First-principles data

orthorhombic In$_{2}$CuYb (space group No. 63) by DFT (PBEsol) (remark: doubtful) → electronic density of states near the Fermi level (within about 0.2 eV) 2.048 states/eV per atom
tetragonal Sn$_{2}$Mn$_{2}$Y (space group No. 139) by DFT (PBEsol) (remark: not the ground state) → atomic volume 19.8 Å3/atom